Calculated properties

We ran r2SCAN on As$_{2}$Sb$_{8}$Zn$_{13}$ (No. 5) and found that its density is 6.27 g/cc, its energy relative to competing phases is 47 meV/atom and its cohesive energy (E$_{coh}$) is 2.02 eV per atom. We ran HSE06 on Be$_{6}$O$_{31}$Pb$_{2}$Sr$_{7}$Ti$_{8}$ (No. 5) and found that its calculated energy band gap is 3.26 eV. We ran r2SCAN on Li3AlAs2 (I-42d) and found that its E$_{f}$ is -0.82 eV per atom. When In$_{5}$Li$_{5}$Ni$_{3}$O$_{15}$Zn$_{2}$ (No. 8) is calculated with r2SCAN, the density is 5.98 g/cc, the energy relative to competing phases is 52 meV/atom and the cohesive energy (E$_{coh}$) is 4.35 eV per atom. When the (100) surface plane of barium platinum silicide BaPtSi$_{3}$ (No. 107) is calculated with r2SCAN, the E$_{vac}$ − E$_{F}$ is 3.55 eV. When Cu2CdO4 (P2/c) is calculated with Meep, on r2SCAN+U with the gap of HSE06, the polarization extinction ratio (PER) of the wire grid at 365 nm is 16.3 dB and the wire grid polarizer transmission (365 nm) is 73 %. We ran r2SCAN+rVV10 on Cd$_{3}$In intermetallic (No. 221) and found that its ω$_{p}$,a is 9.67 eV, its plasma energy along the b direction is 9.67 eV, its ω$_{p}$,c is 9.67 eV and its maximum directional plasma frequency ω$_{p}$,max is 9.67 eV. We ran HSE06 on the thallium copper indium telluride TlCuIn$_{2}$Te$_{4}$ (No. 82) and found that its calculated smallest direct gap is 1.09 eV. When GeO$_{2}$ (germanium(IV) oxide) (No. 87) is calculated with r2SCAN+U, the net magnetic moment μ is 0.00 Bohr magnetons per atom. We ran r2SCAN on the lithium platinum germanide Li$_{3}$PtGe$_{2}$ (No. 164) and found that its net magnetic moment μ is 0.00 Bohr magnetons per atom. When TiC (titanium(IV) carbide) (No. 194) is calculated with r2SCAN, the E$_{f}$ is -0.75 eV per atom. Measurements on TiC (NaCl type, Fm-3m) find a formation enthalpy of -185 kJ/mol (298 K). When CSY$_{2}$ (No. 194) is calculated with HSE06, the calculated smallest direct gap is 0.88 eV, the density is 4.85 g/cc and the energy relative to competing phases is 13 meV/atom.